Task: estimate the r2SCAN+rVV10 result for cubic MgO (100) covered by orthorhombic ZrSi (010).
Answer: shortest distance across 2.12 Å and interface dipole 1.28 eV